Computed values

ωB97X-D3(BJ) run on gas-phase ligand exchange Cu(P(CH3)3)Cp + Al(CH3)3 → Cu(P(CH3)3)(CH3) + Al(CH3)2Cp finished: Cu-C bond length in the first product (bond formed by the reaction) = 1.94 Å, BO_Mayer(Cu–C) of the new bond in product 1 = 1.05, Hirshfeld charge of Cu in the first product = 0.18 e, Al-C distance (new bond, second product) = 2.26 Å, Mayer bond index for the Al-C bond formed in the second product = 1.88, Hirshfeld charge of the aluminum atom in the second product = 0.50 e